Computed values

With HSE06, we obtain for Li replacing Al complexed with Zn replacing Al in w-AlN (charge 0, spin 3/2, about Cs symmetry, nucleus: Al with 4 N at 1.87 to 1.89 Å, 1.89 Å from the atom with the most spin, mean of 2 alike, the higher in isotropic coupling's size of 2 such) an e²qQ/h of ²⁷Al of 3.61 MHz, a η$_Q$ of 0.51, an atomic spin population (Voronoi partitioning) of -0.002 electrons, a site-projected net spin of s character (PAW sphere) of -0.003 electrons, an integrated p spin density inside the atomic PAW sphere of -0.005 electrons and an integrated d spin density inside the atomic PAW sphere of 0.004 electrons.
With CCSD(T)//ωB97X-D3(BJ), we obtain for the gas-phase reaction SnCl$_4$ + CH$_3$SH → Sn(CH$_3$S)Cl$_3$ + HCl an enthalpy of reaction at 298 K of 8.9 kJ mol⁻¹.
Calculations on the defect pair of silicon and off-center fluorine, each replacing one molybdenum atom, in Mo (space group No. 229) (108-site supercell, 4.64 Å apart, on lattice sites 4.46 Å apart, sharing 1 host neighbour, F beside 5 Mo) with PBEsol on rescaled r2SCAN geometries (remark: the same calculation in r2SCAN missed its lab check on indium's pairs in Cu and Ag; may include binding to the vacancy beside F; may not be converged with the k-mesh) yield a binding energy of the complex (positive if association is favoured) of -0.018 eV.
With r2SCAN with half a core hole, we obtain for an O atom (neighbours Ga at 1.81 Å (which has 4 O), Zn at 1.94 Å (5 O), Zn at 1.99 Å (3 O); 2.85 Å from the defect) at an O vacancy (charge 0; the missing O was bonded to 1 In, 1 Ga and 1 Zn; nearest metals In at 1.7 Å, Zn at 2.0 Å, Ga at 2.1 Å, Zn at 2.8 Å and Ga at 3.1 Å) in amorphous InGaZnO$_4$ cooled from the melt at 3 K/ps (remark: such values missed their lab check; a learned potential made the glass; it may ionize in a larger cell) a shift in the O K-edge absorption threshold with respect to the same atom without the defect of -0.19 eV and an O K-edge XAS spectral centroid relative to that of the same atom in the absence of the defect of 0.15 eV.
With ωB97M(2) with measured sublimation enthalpies and rev-vdW-DF2's formation energy of the solid, we obtain for the net deposition reaction of TiSi$_2$(s) from Ti(N(CH$_3$)$_2$)4(g) and 6 SiH$_2$I$_2$(g), releasing 4 SiHI$_3$(g), 4 CH$_3$NCH$_2$(g) and 6 H$_2$(g) (remark: the same calculation in ωB97M-V missed its lab check) a change in enthalpy on reaction, ΔH, at 298 K of 3.71 eV.
Calculations on the reaction Hf(C2H5)3* + F* + Zn(C2H5)2(g) → Hf(C2H5)4* + ZnF(C2H5)(g) at a top Hf atom (originally bonded to 6 F) on HfF$_4$($\bar{1}$11) (1.78 nm² cell) with RPBE//r2SCAN+rVV10 (remark: not checked against measurements) yield an energy of reaction for ligand uptake of 2.24 eV.
With RPBE, we obtain for diffusion of the pair of substitutional Sb and a vacancy on Si sites along the (114)[1-10] symmetric tilt grain boundary in C11b MoSi2 (remark: not checked against measurements) a ΔE$_{seg}$ (reference: same defect in bulk MoSi$_2$, negative = segregation favored) of -3.09 eV.
With r2SCAN ΔSCF on HSE06 geometries, we obtain for a C atom (bonded to 1 C at 1.46 Å and 3 Si at 1.89 to 1.91 Å; bonded to the added C; 0.3 Å into the 4H-SiC from the interface) at interstitial C (charge -1; spin moment 1 μB; 1.1 Å into the amorphous SiO2 from the interface) in a stack of SiO2 on 4H-SiC(1-100) (remark: atoms' shifts narrowly missed their lab check; one small model of the interface; the mean of any spin-split line; includes a wider rearrangement of the stack; atoms move off their sites) a C 1s core-level shift relative to the mean binding energy inside defect-free 4H-SiC of 0.43 eV.